First-principles data

ordered InGa0.5Al0.5Se3 [R3, #146], +3% uniaxial strain along [0001], other dimensions held / CHGNet 0.3.0 (machine-learned potential) / energy relative to the unstrained structure 2.982 meV/atom / uniaxial stress σ (positive in tension) 1.165 GPa
Li2CuCl3 [P-3m1], at 6 GPa / DFT (PBEsol) / a 3.466 Å / lattice constant c 8.345 Å / crystal density 3.515 g/cm³ / ⟨dNN⟩ 2.436 Å / minimum first-shell distance around Cu 2.440 Å / maximum first-shell bond length around copper 2.440 Å
GeO3Zn2 [P6_3mc, #186] / DFT (PBE) / V/N 13.8 Å3/atom
MgO3Zn2 [P3m1, #156], +3% biaxial strain in the (0001) plane / rigid-ion Morse (force field) / V/N 11.6 Å3/atom
scandium tantalate [P-4m2, #115] / revPBE / computed minimum vertical band gap 3.005 eV
HfO4Sn [P-4m2, #115] / WC / computed minimum vertical band gap 2.026 eV
AlBAs2 [Cm], +0.5% biaxial strain in the (001) plane / DFT (PBEsol) / a 14.73 Å / b 3.459 Å / lattice constant c 10.73 Å / crystal density 4.119 g/cm³ / ⟨dNN⟩ 2.146 Å / minimum first-shell distance around As 1.963 Å
Al4Ni3 [C2/m, #12] / DFT (PBEsol) / N(E) within ~0.2 eV of EF 0.496 states/eV per atom